Calculated properties

## Ni₅Sn (R32), nonmagnetic calculation
HISS results
density of states within about 0.4 eV of the Fermi level: 0.663 states/eV per atom
energy relative to the ferromagnetic start: 390.5 meV per Ni atom

## Pd3Co2 (Cmmm), spins 120° spiral
DFT (r2SCAN) results
density of states within about 0.4 eV of the Fermi level: 1.054 states/eV per atom
largest spin moment on one atom: 2.068 μB
energy relative to the parallel start: 316.5 meV per Co atom

## Pd₃TiTeSe₇ (Cm)
DFT-LDA results
density of states within about 0.4 eV of the Fermi level: 0.396 states/eV per atom

## Ta₃Y₂S₆ (R32)
hybrid DFT (HSE06) results
density of states within about 0.4 eV of the Fermi level: 0.517 states/eV per atom

## SrIrIn (Pnma)
DFT-LDA results
density of states within about 0.4 eV of the Fermi level: 0.469 states/eV per atom

## HfCrAl6 (P4/mmm), spins parallel
hybrid DFT (HSE06) results
density of states within about 0.4 eV of the Fermi level: 0.253 states/eV per atom
spin polarisation near the Fermi level: -26.17 %
largest spin moment on one atom: 3.147 μB

## Te (P212121)
rev-vdW-DF2 results
density of states within about 0.4 eV of the Fermi level: 0.488 states/eV per atom

## 4Hc-TaSe2 (P63mc)
sX-LDA results
density of states within about 0.4 eV of the Fermi level: 0.606 states/eV per atom

## Rh₂Co (C2/m)
DFT-LDA results
density of states within about 0.4 eV of the Fermi level: 1.542 states/eV per atom
spin polarisation near the Fermi level: 4.57 %
largest spin moment on one atom: 1.643 μB

## PbAg₂SnS₄ (Imma)
vdW-DF-C09 results
density of states within about 0.4 eV of the Fermi level: 0.287 states/eV per atom

## Sr₈Ir₄CoPt₃ (R3m)
DFT (PBEsol) results
density of states within about 0.4 eV of the Fermi level: 0.747 states/eV per atom
spin polarisation near the Fermi level: -18.52 %
largest spin moment on one atom: 1.466 μB

## GaAlNSb (Pm)
DFT (PBEsol) results
density of states within about 0.4 eV of the Fermi level: 0.248 states/eV per atom
energy relative to the Pmc21 order: 19.73 meV/atom

## Na2VS2F (C2/m), +1.12% shear strain between [010] and [100]
DFT (PBEsol) results
density of states within about 0.4 eV of the Fermi level: 0.436 states/eV per atom
energy relative to the unstrained cell: 0.230 meV/atom
shear stress: 0.422 GPa

## Sc4GeSe3 (P2/c)
DFT (r2SCAN) results
density of states within about 0.4 eV of the Fermi level: 0.426 states/eV per atom
energy relative to the I4/mmm order: 1.451 meV/atom

## Sc₅BSn₃ (P6₃/mcm)
DFT (PBEsol) results
density of states within about 0.4 eV of the Fermi level: 0.772 states/eV per atom

## ScPd₂Ni (P4/mmm), nonmagnetic calculation
DFT-LDA results
density of states within about 0.4 eV of the Fermi level: 0.968 states/eV per atom

## PtSnSe3 (P-1), P-1 order
rev-vdW-DF2 results
density of states within about 0.4 eV of the Fermi level: 0.263 states/eV per atom

## MnAu2Al (Pmmm)
PBEsol+SOC results
density of states within about 0.4 eV of the Fermi level: 0.484 states/eV per atom
largest spin moment on one atom: 3.635 μB
largest orbital moment on one atom, in size: 0.018 μB

## Nb₂RuTi₃ (P6₃/mmc)
DFT-LDA results
density of states within about 0.4 eV of the Fermi level: 0.822 states/eV per atom

## Nb₅Ir₇ (Pmm2), uniaxially strained by +1.2% along [010]
DFT (r2SCAN) results
density of states within about 0.4 eV of the Fermi level: 0.781 states/eV per atom
energy relative to the unstrained cell: 2.361 meV/atom
uniaxial stress, positive in tension: 4.174 GPa

## NbV7B8 (C2), +3% biaxial strain in the (001) plane
DFT (PBEsol) results
density of states within about 0.4 eV of the Fermi level: 0.385 states/eV per atom
energy relative to the unstrained cell: 34.41 meV/atom
mean in-plane stress, positive in tension: 18.65 GPa

## Hf₄CoNi₃Ge₄ (I4̄2m), (001) biaxial strain, ε = +2%
hybrid DFT (HSE06) results
density of states within about 0.4 eV of the Fermi level: 0.329 states/eV per atom

## BaPtPb (P2₁3)
DFT (r2SCAN) results
remark: doubtful: the average over energy may be far from the value at the Fermi level itself, and can even change the other way
density of states within about 0.4 eV of the Fermi level: 0.364 states/eV per atom

## Ba2SrRu3O9 (R-3m), at 6 GPa
DFT (r2SCAN) results
density of states within about 0.4 eV of the Fermi level: 0.574 states/eV per atom

## MgFePd₆ (Fmm2)
vdW-DF2 results
density of states within about 0.4 eV of the Fermi level: 0.936 states/eV per atom
spin polarisation near the Fermi level: -28.23 %
largest spin moment on one atom: 3.131 μB

## Cr₂TiNbN₄ (Cm)
DFT (r2SCAN) results
density of states within about 0.4 eV of the Fermi level: 0.254 states/eV per atom
largest spin moment on one atom: 2.471 μB

## HfSnPt₂S₈ (C2/m)
rev-vdW-DF2 results
density of states within about 0.4 eV of the Fermi level: 0.191 states/eV per atom

## W2VSnTe8 (P3m1)
DFT-LDA results
density of states within about 0.4 eV of the Fermi level: 0.606 states/eV per atom
spin polarisation near the Fermi level: 3.37 %
largest spin moment on one atom: 0.501 μB

## Hf3Co6B3Si2Ge (Fmm2), -0.75% biaxial strain in the (001) plane
LDA+SOC results
density of states within about 0.4 eV of the Fermi level: 0.505 states/eV per atom
energy relative to the unstrained cell: 1.648 meV/atom
mean in-plane stress, positive in tension: -3.227 GPa

## Au₈Ag₃ (C2/m), (001) biaxial strain, ε = +1.5%
vdW-DF-cx results
remark: doubtful: the k-mesh, or the interpolation on it, may be too coarse
density of states within about 0.4 eV of the Fermi level: 0.259 states/eV per atom

## Ni₂AuCuIn₈ (P422), under +0.75% shear between [001] and [110]
r2SCAN+SOC results
density of states within about 0.4 eV of the Fermi level: 0.404 states/eV per atom

## WTiSn₂Te₈ (C2/m)
DFT (r2SCAN) results
density of states within about 0.4 eV of the Fermi level: 0.589 states/eV per atom